Computed values

β-Si3N4(0001) surface with 6.0 NH2 and 6.0 NH groups per nm², Mo atom (in F4H2MoN; bonded to 4 F and N, and to N of the surface) of the adsorbed product of the step N-MoF5* + NH3 → N-MoF4(NH2)* + HF (earlier: MoF6 binds at N-H and loses F as HF), coverage 0.67 × 10¹⁴ cm⁻²
functional: r2SCAN ΔSCF on r2SCAN+rVV10 geometries
remark: not checked against measurements; the product may have lower forms; functionals disagree widely; less sure for a transition metal in a compound
initial-state contribution to the Mo 3d5/2 core-level shift relative to Mo bonded to 6 F in gas-phase MoF6: -5.55 eV

Cu(100), with half a layer of Cl in fourfold hollows (c(2×2)), reaction Cl* + BuSH → SBu* + HCl (BuSH = butanethiol), 1.01 nm² surface unit cell
functional: r2SCAN+rVV10
r(S–Cu) for the bond formed, product structure: 2.20 Å

otherwise H-terminated Si(001)-(2×1) with rebonded SB steps, reaction Ge2H6(g) → GeH3* + GeH3* (dissociative adsorption) at two neighbouring rebonded atoms at a step's foot (bare Ge and bare Ge), surface cell area 4.73 nm²
functional: rev-vdW-DF2//r2SCAN+rVV10
remark: r2SCAN+rVV10 missed its lab check on barriers
activation energy with respect to the adsorbed reactant: 0.51 eV
energy of the transition state above the separated reactants: -0.15 eV
energy barrier of the reverse step: 2.09 eV

isolated neutral Hf–Ir diatomic system, lowest electronic state found, relative to the separated-atom limit
functional: scalar-relativistic r2SCAN
remark: not checked against measurements
E_int at R = 1 Å: 270.6 eV

the gas-phase dissociation Co(CO) → Co + CO
functional: r2SCAN-D4//ωB97X-D3(BJ)
remark: not checked against measurements
BDE(0 K): 1.60 eV

amorphous In-Zn mixed oxide with a molar In-to-Zn ratio of 2:1, O atom (neighbours Zn at 2.03 Å (which has 4 O), In at 2.16 Å (5 O), In at 2.21 Å (5 O), In at 2.47 Å (6 O); 2.4 Å from the defect) at interstitial H (charge -1; as H on metal; nearest metals In at 1.8 Å, In at 1.9 Å, Zn at 2.9 Å, In at 3.0 Å and Zn at 3.4 Å)
functional: HSE06 ΔSCF on r2SCAN geometries
remark: not checked against measurements; a learned potential made the glass; usually not the lowest form at this charge; without the cell's charged background, about 0.2 eV higher per unit of positive charge
XPS chemical shift ΔE_b of the O 1s level relative to its mean in the defect-free film: -0.10 eV

gas-phase dissociation HfMeCl⁺ → HfCl + CH3⁺
functional: ωB97M-V//ωB97X-D3(BJ)
remark: not checked against measurements
energy of dissociation at 0 K: 5.82 eV

amorphous InGaZnO4, O atom (bonded to 1 In, 1 Ga and 1 Zn at 1.91 to 2.01 Å), defect-free, quenched sample 2
functional: r²SCAN
remark: such values missed their lab check; a learned potential made the glass
¹⁷O C_Q: 4.61 MHz
asymmetry parameter of the nuclear quadrupole interaction: 0.58

gas-phase ligand exchange MoH2Cp2 + AlCl3 → MoH2CpCl + AlCpCl2
functional: ωB97M-V//ωB97X-D3(BJ)
quantum tunnelling correction factor at 100 °C from the Eckart model for the highest transition state: 1
quantum tunnelling correction factor at 200 °C from the Eckart model for the highest transition state: 1
quantum tunnelling correction factor at 300 °C from the Eckart model for the highest transition state: 1
quantum tunnelling correction factor at 400 °C from the Eckart model for the highest transition state: 1

clean (010)-oriented NiSi surface (Pnma convention, b shorter than a and c), Cl atom (bonded to Si, and to Ni of the surface) of intact adsorbed SiH3Cl, coverage 0.89 × 10¹⁴ cm⁻²
functional: r2SCAN ΔSCF on r2SCAN+rVV10 geometries
remark: not checked against measurements; the thin slab distorts; the surface is metastable, as it has a lower form; partly dissociated, with a bond stretched by over 18%; at best metastable, as a reacted form is lower
Cl 2p3/2 binding energy shift relative to Cl bonded to Si in gas-phase SiH3Cl (work function of the adsorbate-free surface added): -3.45 eV
initial-state contribution to the chlorine 2p3/2 chemical shift from chlorine bonded to silicon in SiH3Cl vapour, corrected by adding the adsorbate-free substrate's work function: -0.23 eV
Cl 2p3/2 core-level shift minus its initial-state part, both relative to Cl bonded to Si in gas-phase SiH3Cl and with the adsorbate-free surface work function added: -3.22 eV

gaseous Cu(OiPr)⁺, cation of: isopropoxocopper
functional: ωB97M-V//ωB97X-D3(BJ)
ground-state multiplicity: 2

Ag-substituted m-phase ZrO2 (P21/c) with an Ag cation fraction of 6.25% and a compensating O-vacancy fraction of 4.69%, no applied stress, one SQS realization with cell contents Zr30Ag2O61
functional: r²SCAN
remark: not checked against measurements
mean optical dielectric constant: 4.83

gaseous CoH(CO)4, name: tetracarbonylhydridocobalt
functional: B2GP-PLYP-D3(BJ)//ωB97X-D3(BJ)
remark: not checked against measurements; the double hybrid and the other functionals disagree; spin-contaminated
adiabatic EA with rearrangement of the anion: -1.15 eV

H/Si(100)-(2×1) at one H per dimer atom, reaction Mo(MeCp)(CO)2(NO) → MoC8H7NO3* (in which the surface's Si-Si bond parts; Mo(MeCp)(CO)2(NO) = dicarbonyl(methylcyclopentadienyl)(nitrosyl)molybdenum), 1.18 nm² surface unit cell
functional: optB88-vdW//r2SCAN+rVV10
remark: r2SCAN+rVV10 missed its lab check on barriers; a higher saddle may lie on the way
energy barrier with respect to the adsorbed state: 2.44 eV
saddle-point energy relative to the isolated reactants: 1.71 eV

decomposition of chemisorbed or physisorbed CH3CHCHC to surface-bound CH2CHCHC and H on Al/Ni-terminated NiAl(110)
functional: optB88-vdW//rev-vdW-DF2
remark: the same calculation in rev-vdW-DF2 missed its lab check
intrinsic activation energy of the surface step, from the adsorbed reactant: 0.90 eV

gas-phase reaction LuCl3 → LuCl2 + Cl
functional: a collision-limit estimate on ωB97M-V//PBE0-D3(BJ)
remark: not checked against measurements
upper bound on log10(k∞/s⁻¹) at 200 °C: -39.2
upper bound on log10(k∞/s⁻¹) at 300 °C: -29.4
upper bound on log10(k∞/s⁻¹) at 400 °C: -22.5